First-principles data

V<sub>6</sub>MnGa (Amm2, #38); DFT-r2SCAN; V 3d PDOS at E<sub>F</sub> (states/eV/V atom): 0.90; Mn 3d PDOS at E<sub>F</sub> (states/eV/Mn atom): 0.68; Ga 4s PDOS at E<sub>F</sub> (states/eV/Ga atom): 0.027; Ga 4p PDOS at E<sub>F</sub> (states/eV/Ga atom): 0.29
CrNi<sub>12</sub>Zn<sub>3</sub> (P4/mmm, #123); DFT-r2SCAN; mean atoms-in-molecules (AIM) charge on Cr: 0.87 e; mean atoms-in-molecules (AIM) charge on Ni: -0.15 e; mean atoms-in-molecules (AIM) charge on Zn: 0.31 e
CsKUCl<sub>6</sub> (P-31c, #163); r²SCAN+U; DOS-weighted average of E − E<sub>VBM</sub> over occupied U 5f states: -0.77 eV; chlorine 3p occupation number per atom: 5.5; DOS-weighted average of E − E<sub>VBM</sub> over occupied Cl 3p states: -2.31 eV
Y3AuZn8 (R3m); DFT-r2SCAN; density of states at the Fermi energy including spin-orbit interaction: 0.43 per eV per atom